Calculated properties

sodium tetrathiotantalate (space group P-43m), Va$_{\mathrm{Ta}}^{0}$, supercell of 32 atoms | r²SCAN | mean radial shift ⟨Δr⟩ of the defect's first neighbours (negative if inward): -0.471 Å | largest displacement of a host atom: 0.471 Å
WMoC2 (space group P-3m1), In substituting for Mo, 25% In | optB88-vdW | density of states within about 0.4 eV of the Fermi energy: 0.312 states/eV per atom
Ca2AuN (space group P21/m), V_Ca[0] defect (4-fold site), 32-atom supercell | PBEsol | mean radial shift ⟨Δr⟩ of the defect's first neighbours (negative if inward): 0.208 Å | largest displacement of a host atom: 0.307 Å
HfGeSi$_{4}$N$_{8}$ (space group I-4) | GFN1-xTB (tight binding) (remark: doubtful: the cell and its end members may not have kept one structure) | energy of mixing ΔE$_{mix}$ (reference states: GeSi$_{2}$N$_{4}$ and HfSi$_{2}$N$_{4}$, both in space group I-42d): -128.0 meV/atom